DFT results

rearranged form of fluorinated hexagonal La2O3(0001), with F, after replacing 1.7 O per nm² by 2 F each, removal of one surface atom as LaF3(g), 1.20 nm² cell / rev-vdW-DF2//r2SCAN+rVV10 (remark: not checked against measurements; an upper bound) / removal energy (at the easiest site found, with any ligands taken from the surface): 4.76 eV
bare Rh(111) following iodine adsorption, 5.4 × 10¹⁴ cm⁻² I added, removal of one surface atom as RhI3(g), A = 0.75 nm² per surface cell / rev-vdW-DF2//r2SCAN+rVV10 (remark: not checked against measurements; an upper bound; r2SCAN+rVV10's magnetism here may be an artefact) / removal energy (at the easiest site found, with any ligands taken from the surface): 8.73 eV
germanium (100)-(2×1) with a single hydrogen on each dimer atom, after 3.1 H per nm² are replaced by chlorine, removal of one surface atom as GeCl(g), A = 1.28 nm² per surface cell / rev-vdW-DF2//r2SCAN+rVV10 (remark: not checked against measurements; an upper bound) / removal energy (at the easiest site found, with any ligands taken from the surface): 4.34 eV
initially clean In₀.₅Ga₀.₅As(110) after adsorption of 16.5 Cl atoms per nm², removal of one surface atom as In(g), A = 1.46 nm² per surface cell / HSE06//r2SCAN+rVV10 (remark: not checked against measurements; a rebuilt layer, which a real surface needn't reach; an upper bound; the alloy is an ordered stand-in) / removal energy (at the easiest site found, with any ligands taken from the surface): 4.09 eV